| Formula | Functional | Remark | Ea from the adsorbed reactant [eV] |
|---|---|---|---|
| surface reaction CHOH(ads) → CH(ads) + OH(ads) on Mo/N-terminated β-Mo2N(001) | rev-vdW-DF2 | this method missed its lab check; the program warned about an electronic state; the saddle has no imaginary mode on a rigid slab | 0.19 |